Relaxed structures from a DFT study of these cases:
- P on Si's site with added H near the interface of SiO2 on the polar faces of 4H-SiC
- P on Si's site near the interface of SiO2 on the polar faces of 4H-SiC

They can include metastable forms and reference structures, such as a clean host or a free molecule. Learned potentials proposed many of the starting structures, and made any amorphous part.

A periodic cell (C91H9O63PSi119), relaxed in HSE06:
283
Lattice="11.0972 0 0 -0.4268 11.089 0 -0.8096 0.6209 25.9901" pbc="T T T"
C 4.053 4.641 0.509
C 3.16 7.63 0.634
C 7.958 1.053 0.745
C 4.931 1.64 0.658
C 0.963 5.306 0.733
C 6.149 6.87 0.711
C 8.268 9.037 0.716
C 10.845 0.12 0.779
C 1.881 2.388 0.772
C 10.008 3.058 0.803
C 7.027 3.897 0.789
C 9.179 6.074 0.814
C 0.176 8.296 0.815
C 5.299 9.823 0.792
C 2.312 10.568 0.77
Si 3.622 2.905 1.241
Si 2.745 5.858 1.179
Si 5.73 5.136 1.3
Si 4.869 8.092 1.339
Si 7.028 10.333 1.282
Si 1.454 0.669 1.391
Si 6.592 2.183 1.363
Si 0.601 3.585 1.398
Si 8.732 4.326 1.402
Si -0.232 6.59 1.446
Si 7.848 7.327 1.357
Si 1.889 8.825 1.351
Si 9.976 9.507 1.389
Si 4.029 11.05 1.371
Si 9.627 1.372 1.511
C 2.745 5.85 3.132
C 6.59 2.16 3.246
C 3.615 2.907 3.168
C 5.722 5.119 3.2
C 7.87 7.325 3.239
C 4.872 8.079 3.222
C 1.9 8.812 3.237
C 7.029 10.321 3.2
C 4.03 11.044 3.247
C 1.463 0.676 3.268
C 9.597 1.397 3.344
C 0.613 3.616 3.273
C 8.73 4.365 3.273
C -0.227 6.578 3.297
C 9.993 9.529 3.268
Si 5.304 3.395 3.847
Si 2.334 4.133 3.828
Si 4.443 6.347 3.827
Si 6.587 8.579 3.838
Si 6.165 0.439 3.867
Si 3.18 1.187 3.858
Si 0.205 1.904 3.929
Si 8.293 2.642 3.9
Si 10.439 4.851 3.902
Si 7.432 5.601 3.86
Si 1.491 7.08 3.856
Si 9.576 7.811 3.892
Si 3.601 9.315 3.867
Si 0.614 10.033 3.882
Si 8.721 10.76 3.907
C 5.308 3.389 5.745
C 2.335 4.133 5.74
C 4.45 6.349 5.729
C 6.587 8.573 5.736
C 6.164 0.429 5.757
C 3.179 1.182 5.756
C 0.196 1.906 5.801
C 8.292 2.643 5.78
C 10.436 4.857 5.779
C 7.437 5.603 5.751
C 1.486 7.082 5.751
C 9.579 7.816 5.772
C 3.602 9.314 5.759
C 0.618 10.038 5.771
C 8.721 10.767 5.786
Si 1.479 0.676 6.399
Si 9.576 1.41 6.399
Si 6.581 2.151 6.384
Si 3.608 2.9 6.384
Si 0.63 3.636 6.395
Si 8.722 4.371 6.385
Si 5.726 5.116 6.365
Si 2.756 5.853 6.38
Si -0.225 6.587 6.378
Si 7.863 7.333 6.364
Si 4.879 8.076 6.362
Si 1.902 8.808 6.389
Si 10.009 9.541 6.394
Si 7.01 10.289 6.39
Si 4.03 11.038 6.388
C 7.863 7.34 8.243
C 1.478 0.678 8.278
C 9.575 1.411 8.274
C 6.579 2.145 8.268
C 3.61 2.893 8.276
C 0.632 3.636 8.276
C 8.725 4.371 8.262
C 5.725 5.115 8.251
C 2.753 5.855 8.272
C -0.225 6.59 8.255
C 4.88 8.077 8.252
C 1.902 8.81 8.28
C 10.014 9.547 8.272
C 7.008 10.293 8.274
C 4.027 11.036 8.284
Si 7.868 0.93 8.911
Si 4.881 1.666 8.941
Si 1.909 2.402 8.918
Si 10.019 3.133 8.893
Si 7.003 3.871 8.866
Si 4.021 4.615 8.905
Si 1.048 5.36 8.909
Si 9.155 6.111 8.853
Si 6.155 6.843 8.867
Si 3.183 7.578 8.906
Si 0.194 8.308 8.902
Si 8.299 9.065 8.877
Si 5.301 9.798 8.901
Si 2.323 10.539 8.921
Si -0.658 11.278 8.901
C 6.994 3.864 10.732
C 9.147 6.121 10.721
C 7.872 0.93 10.813
C 1.915 2.406 10.804
C 10.02 3.131 10.775
C 4.018 4.617 10.8
C 1.048 5.359 10.803
C 6.153 6.845 10.756
C 3.191 7.584 10.814
C 0.193 8.297 10.792
C 8.3 9.074 10.76
C 5.3 9.799 10.803
C 2.317 10.544 10.809
C -0.657 11.279 10.777
C 4.885 1.663 10.87
Si 8.708 4.382 11.276
Si 7.864 7.345 11.321
Si 9.596 1.408 11.439
Si 0.633 3.622 11.435
Si 5.737 5.104 11.355
Si 2.754 5.859 11.438
Si -0.256 6.562 11.415
Si 4.899 8.079 11.418
Si 1.896 8.819 11.417
Si 10.024 9.557 11.378
Si 7.012 10.291 11.385
Si 1.457 0.701 11.458
Si 6.612 2.167 11.47
Si 3.595 2.907 11.492
Si 4.01 11.013 11.474
C 8.674 4.419 13.066
C 5.75 5.108 13.208
C 7.832 7.388 13.207
C 1.428 0.731 13.31
C 9.563 1.375 13.322
C 0.651 3.648 13.294
C 2.778 5.9 13.342
C -0.297 6.526 13.321
C 1.889 8.812 13.286
C 10.029 9.546 13.25
C 6.994 10.24 13.297
C 6.643 2.166 13.407
C 4.969 8.09 13.399
C 4.01 10.993 13.393
C 3.601 2.93 13.451
Si 7.46 5.601 13.785
Si 9.592 7.821 13.813
Si 5.363 3.419 13.94
Si 10.316 4.707 13.907
Si 4.529 6.31 13.906
Si 1.411 7.099 13.894
P 6.652 8.571 13.859
Si 0.63 10.091 13.879
Si 8.746 10.758 13.874
Si 6.141 0.438 13.967
Si 3.12 1.162 13.953
Si 8.452 2.773 13.954
Si 2.266 4.204 13.992
Si 3.549 9.249 14.04
Si 0.027 2.075 14.205
C 9.762 3.412 15.169
H 7.555 5.602 15.264
H 1.265 7.172 15.342
O 9.449 7.908 15.44
O 6.915 8.577 15.431
O 4.781 6.174 15.527
O 0.71 10.157 15.534
O 8.689 10.494 15.512
O 6.076 0.379 15.581
O 3.006 0.986 15.589
O 5.57 3.66 15.56
O 1.99 4.476 15.613
O 3.352 8.921 15.651
O 0.478 1.577 15.769
Si 8.437 8.996 16.069
Si 1.595 0.481 16.229
H 9.844 3.425 16.245
Si 5.201 4.929 16.492
Si 6.223 0.697 17.145
Si 2.405 5.103 17.054
O 2.45 6.719 17.059
Si 3.085 8.209 17.106
H 10.46 1.63 17.177
O 7.457 1.712 17.321
O 3.889 4.543 17.351
O 6.258 5.299 17.648
O 8.62 8.899 17.634
O 4.891 1.41 17.739
O 4.539 8.143 17.794
O 1.305 11.434 17.831
O 6.063 10.346 17.856
O 10.01 1.45 18.016
O 2.099 9.035 18.088
O 1.521 4.562 18.295
Si 8.605 2.11 18.384
O 8.722 3.735 18.477
O 8.935 6.449 18.675
Si 5.563 9.028 18.658
Si 8.356 7.942 18.913
Si 1.504 10.269 18.953
Si 4.557 2.186 19.125
O 6.752 8.021 19.081
Si 5.877 5.009 19.235
O 3.004 2.596 19.262
O 5.499 3.449 19.368
Si 8.697 5.032 19.445
Si 1.896 3.699 19.628
O 0.078 9.991 19.643
H 4.822 5.882 19.738
O 8.131 1.459 19.791
O 4.855 9.533 19.999
O 7.229 5.187 20.107
O 0.546 2.99 20.168
O 9.055 8.578 20.202
O 2.511 10.611 20.194
O 4.949 1.141 20.283
O 9.793 4.823 20.607
Si 4.06 10.745 20.685
Si 10.085 9.669 20.788
O 2.435 4.656 20.851
Si 8.67 1.15 21.273
Si -0.503 3.577 21.265
O 9.23 10.95 21.279
O 9.563 2.433 21.718
O 1.054 6.689 21.755
O -0.262 8.993 22.055
O 7.361 0.932 22.222
Si 1.657 5.237 22.157
O 4.537 10.669 22.23
O 0.418 4.205 22.462
Si 0.193 7.625 22.755
Si 5.631 11.531 23.075
O 9.974 6.78 23.218
O 2.535 5.485 23.495
O 5.219 1.572 23.837
O 1.146 7.923 24.036
O 8.826 4.465 24.129
O 4.127 3.706 24.244
O 9.748 2.037 24.338
O 5.068 6.005 24.321
O 3.928 8.195 24.285
O 6.669 8.257 24.303
O 2.37 10.124 24.348
O 6.165 10.665 24.317
O 2.626 1.591 24.383
O 8.709 10.382 24.36
O -0.006 11.262 24.352
Si 9.588 5.878 24.493
Si 3.675 5.179 24.61
Si 4.081 2.209 24.762
Si 5.31 7.525 24.835
Si 2.431 8.57 24.773
Si 7.312 9.681 24.854
Si 1.494 11.332 24.919
Si 9.626 11.637 24.908
Si 8.79 3.127 25.071
O -0.101 5.673 25.312
O 7.439 2.152 25.36
O 8.552 6.769 25.372
H 0.988 3.019 25.668
H 6.249 4.505 25.685
H -0.655 8.872 25.711
H 4.461 10.455 25.69

A periodic cell (C91H8O63PSi119, charge +1), relaxed in r2SCAN:
282
Lattice="11.0972 0 0 -0.4268 11.089 0 -0.8096 0.6209 25.9901" pbc="T T T"
C 4.059 4.633 0.499
C 4.932 1.632 0.643
C 3.169 7.621 0.62
C 7.96 1.037 0.733
C 0.971 5.298 0.724
C 6.157 6.859 0.695
C 8.274 9.024 0.695
C 10.849 0.109 0.757
C 1.885 2.38 0.755
C 10.013 3.048 0.781
C 7.033 3.886 0.774
C 9.183 6.063 0.81
C 0.182 8.285 0.799
C 5.304 9.812 0.778
C 2.317 10.557 0.752
Si 3.625 2.896 1.226
Si 2.753 5.85 1.164
Si 6.596 2.172 1.342
Si 5.737 5.126 1.286
Si 7.853 7.317 1.343
Si 4.877 8.08 1.324
Si 1.895 8.814 1.333
Si 7.034 10.317 1.264
Si 1.458 0.658 1.369
Si 0.604 3.576 1.377
Si 8.738 4.314 1.385
Si -0.226 6.581 1.429
Si 9.981 9.496 1.368
Si 4.034 11.039 1.352
Si 9.633 1.362 1.489
C 2.75 5.839 3.127
C 6.596 2.149 3.234
C 3.62 2.896 3.16
C 5.73 5.107 3.193
C 7.876 7.313 3.232
C 4.879 8.066 3.214
C 1.905 8.799 3.226
C 7.035 10.308 3.192
C 4.037 11.032 3.235
C 1.467 0.666 3.254
C 9.601 1.386 3.329
C 0.617 3.606 3.261
C 8.736 4.353 3.264
C -0.223 6.566 3.287
C 9.999 9.517 3.255
Si 3.185 1.175 3.843
Si 5.311 3.384 3.836
Si 2.338 4.121 3.817
Si 4.45 6.334 3.819
Si 1.494 7.067 3.846
Si 6.594 8.565 3.831
Si 6.172 0.428 3.854
Si 0.209 1.893 3.914
Si 8.299 2.631 3.889
Si 10.444 4.84 3.891
Si 7.439 5.589 3.852
Si 9.581 7.799 3.882
Si 3.607 9.302 3.853
Si 0.62 10.022 3.866
Si 8.728 10.75 3.893
C 3.186 1.168 5.748
C 5.315 3.377 5.744
C 2.337 4.119 5.739
C 4.458 6.333 5.732
C 6.596 8.558 5.739
C 6.173 0.421 5.755
C 0.201 1.894 5.796
C 8.299 2.632 5.781
C 10.439 4.845 5.78
C 7.444 5.59 5.754
C 1.487 7.067 5.751
C 9.585 7.802 5.771
C 3.609 9.299 5.753
C 0.625 10.025 5.763
C 8.729 10.758 5.782
Si 1.485 0.663 6.385
Si 9.583 1.401 6.394
Si 6.588 2.144 6.385
Si 3.613 2.887 6.373
Si 0.632 3.622 6.39
Si 8.727 4.359 6.388
Si 5.736 5.1 6.368
Si 2.761 5.839 6.373
Si -0.225 6.572 6.38
Si 7.872 7.317 6.369
Si 4.886 8.061 6.357
Si 1.908 8.793 6.376
Si 10.016 9.528 6.383
Si 7.018 10.277 6.381
Si 4.038 11.024 6.374
C 1.486 0.664 8.276
C 9.583 1.405 8.286
C 6.589 2.142 8.288
C 3.615 2.879 8.273
C 0.63 3.621 8.287
C 8.73 4.358 8.282
C 5.738 5.097 8.269
C 2.757 5.839 8.273
C -0.229 6.572 8.276
C 7.874 7.319 8.262
C 4.887 8.062 8.254
C 1.907 8.792 8.274
C 10.02 9.532 8.269
C 7.017 10.28 8.275
C 4.038 11.022 8.277
Si 7.875 0.915 8.908
Si 4.886 1.652 8.93
Si 1.916 2.391 8.905
Si 10.016 3.129 8.912
Si 7.022 3.866 8.903
Si 4.028 4.601 8.903
Si 1.054 5.345 8.909
Si 9.153 6.085 8.892
Si 6.16 6.829 8.877
Si 3.191 7.563 8.9
Si 0.2 8.294 8.894
Si 8.305 9.05 8.877
Si 5.309 9.783 8.895
Si 2.336 10.518 8.899
Si -0.653 11.261 8.887
C 7.881 0.916 10.824
C 1.923 2.39 10.804
C 10.017 3.127 10.827
C 7.025 3.861 10.805
C 4.024 4.603 10.797
C 1.051 5.342 10.818
C 9.142 6.083 10.799
C 6.154 6.834 10.767
C 3.196 7.568 10.817
C 0.199 8.284 10.795
C 8.306 9.057 10.761
C 5.309 9.787 10.805
C 2.335 10.517 10.792
C -0.647 11.259 10.775
C 4.888 1.649 10.869
Si 1.485 0.665 11.392
Si 9.606 1.385 11.417
Si 0.646 3.605 11.426
Si 8.72 4.362 11.429
Si 5.739 5.105 11.391
Si 2.764 5.843 11.438
Si -0.248 6.558 11.411
Si 7.851 7.333 11.362
Si 4.905 8.066 11.423
Si 1.905 8.798 11.412
Si 10.022 9.534 11.375
Si 7.02 10.272 11.387
Si 6.607 2.148 11.459
Si 3.607 2.901 11.486
Si 4.022 10.996 11.466
C 5.714 5.11 13.215
C 7.815 7.417 13.22
C 1.49 0.664 13.25
C 9.622 1.356 13.344
C 0.658 3.585 13.331
C 8.644 4.432 13.326
C 2.76 5.883 13.342
C -0.285 6.533 13.336
C 1.897 8.798 13.29
C 10.036 9.524 13.253
C 7 10.252 13.305
C 6.623 2.141 13.41
C 4.964 8.09 13.408
C 4.015 10.979 13.394
C 3.61 2.913 13.455
Si 10.44 4.765 13.846
Si 9.559 7.811 13.842
Si 8.38 2.619 13.873
Si 4.508 6.306 13.914
Si 1.431 7.096 13.915
P 6.651 8.58 13.878
Si 0.633 10.041 13.883
Si 8.755 10.722 13.896
Si 6.135 0.41 13.983
Si 3.165 1.15 13.96
Si 0.247 1.855 13.973
Si 5.359 3.442 13.96
Si 2.3 4.192 14.032
Si 7.33 5.707 14.102
Si 3.557 9.238 14.052
C 9.216 3.892 14.915
H 1.272 7.173 15.361
O 4.678 6.186 15.54
O 9.452 7.926 15.468
O 6.899 8.617 15.46
O 0.662 10.21 15.527
O 8.699 10.504 15.53
O 2.957 1.018 15.586
O 0.433 1.655 15.627
O 5.541 3.646 15.582
O 1.992 4.487 15.636
H 8.627 4.459 15.64
O 5.628 11.458 15.59
O 3.331 8.941 15.656
Si 8.425 9.006 16.107
Si 1.529 0.543 16.222
Si 5.235 4.971 16.489
H 10.413 1.812 17.105
Si 2.428 5.126 17.087
O 2.422 6.748 17.101
Si 3.075 8.236 17.125
Si 6.214 0.706 17.157
O 7.441 1.745 17.288
O 3.915 4.574 17.366
O 4.871 1.41 17.733
O 6.275 5.349 17.658
O 8.619 8.938 17.668
O 4.541 8.155 17.784
O 1.216 11.512 17.818
O 10.001 1.518 17.928
O 6.078 10.362 17.87
O 2.099 9.123 18.062
O 1.524 4.56 18.302
Si 8.592 2.151 18.359
O 8.706 3.777 18.437
O 8.934 6.479 18.665
Si 5.553 9.042 18.667
Si 8.348 7.964 18.94
Si 1.474 10.337 18.942
Si 4.567 2.203 19.125
O 6.742 8.038 19.103
Si 5.884 5.031 19.241
O 3.012 2.603 19.266
O 5.527 3.46 19.337
Si 8.7 5.06 19.435
Si 1.895 3.698 19.642
O 0.053 10.019 19.626
O 8.146 1.468 19.757
H 4.819 5.886 19.754
O 4.803 9.546 19.984
O 7.237 5.207 20.115
O 0.543 2.98 20.176
O 9.048 8.59 20.233
O 2.487 10.697 20.171
O 4.981 1.161 20.28
O 9.814 4.844 20.577
Si 4.041 10.777 20.679
Si 10.082 9.693 20.798
O 2.434 4.657 20.861
Si 8.658 1.171 21.26
Si -0.509 3.593 21.264
O 9.233 10.982 21.28
O 9.527 2.471 21.707
O 1.051 6.706 21.739
O -0.244 9.025 22.055
O 7.343 0.937 22.196
Si 1.649 5.254 22.16
O 4.509 10.68 22.225
O 0.404 4.224 22.467
Si 0.191 7.641 22.746
Si 5.622 11.529 23.065
O 9.967 6.794 23.195
O 2.527 5.512 23.497
O 5.225 1.576 23.834
O 1.139 7.924 24.035
O 8.833 4.461 24.098
O 4.102 3.701 24.219
O 9.765 2.032 24.31
O 5.079 5.987 24.307
O 3.936 8.18 24.263
O 6.678 8.243 24.276
O 2.391 10.116 24.331
O 8.71 10.373 24.328
O 6.163 10.651 24.296
O 0 11.235 24.328
O 2.621 1.583 24.364
Si 9.592 5.878 24.467
Si 3.674 5.178 24.597
Si 4.074 2.206 24.747
Si 5.321 7.51 24.814
Si 2.44 8.56 24.757
Si 7.316 9.669 24.829
Si 1.499 11.318 24.898
Si 9.632 11.625 24.88
Si 8.799 3.121 25.04
O 7.448 2.136 25.326
O -0.091 5.664 25.283
O 8.553 6.766 25.352
H 0.993 3.014 25.65
H 6.256 4.495 25.669
H -0.649 8.857 25.693
H 4.465 10.443 25.675

A periodic cell (C91H8O63PSi119, net moment 1 μB), relaxed in r2SCAN:
282
Lattice="11.0972 0 0 -0.4268 11.089 0 -0.8096 0.6209 25.9901" pbc="T T T"
C 4.061 4.633 0.497
C 4.933 1.632 0.641
C 3.17 7.622 0.617
C 7.962 1.038 0.728
C 0.973 5.299 0.72
C 6.159 6.861 0.691
C 8.276 9.025 0.693
C 2.318 10.558 0.749
C 10.851 0.11 0.753
C 1.887 2.38 0.751
C 10.015 3.049 0.776
C 7.034 3.888 0.769
C 9.185 6.064 0.806
C 0.183 8.286 0.794
C 5.304 9.813 0.775
Si 3.626 2.897 1.226
Si 2.754 5.851 1.163
Si 6.597 2.173 1.34
Si 5.739 5.127 1.285
Si 7.854 7.318 1.343
Si 4.878 8.082 1.323
Si 1.896 8.816 1.332
Si 7.034 10.319 1.262
Si 1.46 0.659 1.369
Si 0.606 3.577 1.376
Si 8.739 4.315 1.382
Si -0.224 6.583 1.427
Si 9.983 9.497 1.368
Si 4.034 11.04 1.353
Si 9.634 1.363 1.486
C 2.752 5.841 3.12
C 6.597 2.15 3.228
C 3.621 2.897 3.156
C 5.73 5.109 3.187
C 7.877 7.316 3.226
C 4.88 8.069 3.209
C 1.907 8.803 3.222
C 7.036 10.31 3.185
C 4.037 11.034 3.232
C 1.469 0.667 3.251
C 9.604 1.387 3.323
C 0.62 3.608 3.256
C 8.738 4.354 3.256
C -0.22 6.569 3.281
C 10.001 9.52 3.25
Si 3.186 1.177 3.847
Si 5.312 3.385 3.835
Si 2.341 4.124 3.816
Si 7.44 5.592 3.849
Si 4.451 6.338 3.817
Si 1.497 7.07 3.845
Si 6.594 8.569 3.829
Si 6.173 0.429 3.853
Si 0.211 1.895 3.914
Si 8.3 2.632 3.886
Si 10.446 4.842 3.887
Si 9.584 7.802 3.88
Si 3.608 9.305 3.856
Si 0.621 10.025 3.87
Si 8.729 10.751 3.892
C 6.173 0.42 5.747
C 3.187 1.172 5.749
C 5.316 3.38 5.737
C 2.343 4.124 5.731
C 7.445 5.594 5.742
C 4.457 6.34 5.723
C 1.493 7.072 5.743
C 6.594 8.564 5.73
C 0.203 1.897 5.79
C 8.3 2.633 5.769
C 10.444 4.849 5.768
C 9.587 7.806 5.764
C 3.61 9.304 5.751
C 0.626 10.029 5.764
C 8.729 10.758 5.775
Si 1.485 0.668 6.394
Si 9.583 1.4 6.39
Si 6.589 2.141 6.378
Si 3.616 2.891 6.38
Si 0.638 3.628 6.386
Si 8.73 4.362 6.378
Si 5.734 5.107 6.36
Si 2.763 5.843 6.376
Si -0.217 6.577 6.373
Si 7.87 7.325 6.36
Si 4.887 8.066 6.36
Si 1.909 8.797 6.383
Si 10.016 9.532 6.39
Si 7.018 10.28 6.385
Si 4.039 11.028 6.381
C 5.732 5.108 8.247
C 7.869 7.332 8.24
C 1.485 0.67 8.281
C 9.582 1.401 8.268
C 6.588 2.135 8.265
C 3.618 2.885 8.277
C 0.64 3.629 8.269
C 8.732 4.362 8.257
C 2.76 5.845 8.274
C -0.216 6.581 8.254
C 4.889 8.066 8.255
C 1.91 8.798 8.276
C 10.021 9.537 8.272
C 7.018 10.285 8.276
C 4.039 11.026 8.28
Si 7.877 0.922 8.915
Si 4.89 1.657 8.941
Si 1.915 2.4 8.919
Si 10.03 3.121 8.884
Si 7.006 3.862 8.864
Si 4.032 4.608 8.91
Si 1.054 5.35 8.915
Si 9.162 6.107 8.852
Si 6.165 6.832 8.876
Si 3.193 7.567 8.909
Si 0.201 8.299 8.904
Si 8.305 9.054 8.884
Si 5.312 9.788 8.904
Si 2.336 10.525 8.911
Si -0.656 11.268 8.902
C 6.997 3.855 10.725
C 9.156 6.118 10.715
C 7.882 0.924 10.829
C 1.916 2.405 10.816
C 10.033 3.118 10.761
C 4.03 4.61 10.808
C 1.053 5.349 10.821
C 6.163 6.833 10.769
C 3.2 7.572 10.822
C 0.2 8.29 10.8
C 8.307 9.06 10.771
C 5.313 9.789 10.811
C 2.335 10.525 10.8
C -0.655 11.274 10.788
C 4.894 1.656 10.875
Si 8.716 4.374 11.245
Si 1.48 0.678 11.409
Si 5.757 5.095 11.388
Si -0.257 6.553 11.428
Si 7.871 7.324 11.357
Si 4.912 8.066 11.43
Si 1.905 8.803 11.421
Si 10.025 9.546 11.389
Si 7.026 10.28 11.402
Si 9.598 1.418 11.454
Si 6.622 2.167 11.485
Si 3.605 2.903 11.497
Si 0.621 3.621 11.458
Si 2.765 5.846 11.452
Si 4.027 11.005 11.476
C 8.685 4.408 12.999
C 5.763 5.089 13.237
C 7.848 7.375 13.241
C 1.485 0.677 13.266
C -0.296 6.517 13.338
C 1.901 8.797 13.297
C 10.034 9.546 13.266
C 7.012 10.242 13.318
C 9.597 1.414 13.386
C 6.655 2.167 13.428
C 0.61 3.617 13.365
C 2.78 5.881 13.359
C 4.979 8.079 13.415
C 4.027 10.984 13.401
C 3.6 2.92 13.459
Si 9.592 7.813 13.846
Si 7.519 5.533 13.93
Si 4.547 6.291 13.927
Si 1.414 7.08 13.91
P 6.671 8.556 13.884
Si 0.637 10.049 13.886
Si 8.757 10.768 13.91
Si 6.159 0.438 13.984
Si 3.165 1.155 13.96
Si 0.223 1.885 13.995
Si 8.448 2.851 13.998
Si 5.365 3.418 13.967
Si 2.263 4.193 14.029
Si 10.241 4.716 13.953
Si 3.567 9.238 14.049
C 9.307 3.859 15.327
H 1.27 7.173 15.357
O 9.476 7.938 15.475
O 6.919 8.585 15.469
O 0.68 10.201 15.536
O 8.693 10.512 15.547
O 6.056 0.375 15.597
O 2.971 1.017 15.593
O 5.508 3.634 15.599
O 2.002 4.48 15.648
O 4.763 6.18 15.555
O 0.44 1.643 15.651
O 3.347 8.939 15.66
Si 8.441 9.007 16.105
Si 1.542 0.54 16.22
H 9.563 3.695 16.363
Si 5.208 4.936 16.516
H 10.37 1.741 17.086
Si 2.407 5.125 17.089
O 2.427 6.746 17.097
Si 3.077 8.233 17.118
Si 6.201 0.709 17.16
O 7.418 1.749 17.329
O 3.892 4.578 17.401
O 4.857 1.409 17.749
O 6.269 5.313 17.671
O 8.62 8.926 17.672
O 4.536 8.147 17.798
O 1.23 11.505 17.822
O 9.99 1.502 17.945
O 6.061 10.363 17.878
O 2.1 9.11 18.07
O 1.505 4.572 18.315
Si 8.582 2.126 18.388
O 8.695 3.742 18.551
O 8.92 6.469 18.705
Si 5.548 9.04 18.67
Si 8.343 7.963 18.945
Si 1.475 10.329 18.938
Si 4.547 2.199 19.136
O 6.737 8.039 19.111
O 2.987 2.594 19.274
Si 5.866 5.027 19.254
O 5.495 3.461 19.377
Si 8.677 5.06 19.489
Si 1.877 3.698 19.643
O 0.051 10.016 19.625
H 4.802 5.895 19.748
O 8.143 1.408 19.774
O 4.803 9.541 19.995
O 7.205 5.218 20.149
O 0.516 2.998 20.181
O 9.038 8.6 20.241
O 2.48 10.68 20.181
O 4.959 1.159 20.296
O 9.788 4.871 20.643
Si 4.034 10.768 20.685
Si 10.086 9.691 20.799
O 2.43 4.642 20.871
Si 8.662 1.153 21.276
Si -0.527 3.601 21.282
O 9.255 10.98 21.316
O 9.511 2.471 21.712
O 1.052 6.692 21.743
O -0.232 9.016 22.05
O 7.347 0.922 22.214
Si 1.648 5.24 22.167
O 4.506 10.67 22.232
O 0.403 4.212 22.486
Si 0.196 7.634 22.744
Si 5.618 11.52 23.07
O 9.967 6.796 23.195
O 2.527 5.505 23.502
O 5.223 1.571 23.835
O 1.144 7.919 24.033
O 8.835 4.46 24.093
O 4.109 3.7 24.219
O 9.769 2.033 24.308
O 5.079 5.989 24.303
O 3.937 8.182 24.261
O 6.68 8.242 24.272
O 2.389 10.116 24.328
O 8.707 10.376 24.326
O 6.156 10.646 24.306
O 0 11.234 24.325
O 2.621 1.583 24.361
Si 9.593 5.877 24.465
Si 3.677 5.176 24.6
Si 4.074 2.205 24.748
Si 5.322 7.511 24.813
Si 2.442 8.56 24.756
Si 7.316 9.668 24.831
Si 1.499 11.318 24.897
Si 9.633 11.626 24.879
Si 8.801 3.122 25.038
O 7.45 2.138 25.319
O -0.09 5.665 25.278
O 8.552 6.764 25.347
H 0.995 3.014 25.646
H 6.257 4.496 25.664
H -0.646 8.859 25.688
H 4.463 10.445 25.673
